formula; space group; method; remark; mixing enthalpy with respect to Cm Mo2VSe6 and Cm W2VSe6 [meV/atom]
MoWVSe6; Cm; PET-OMat-S (machine-learned potential); doubtful: it includes the strain energy of another functional's geometry; -1.385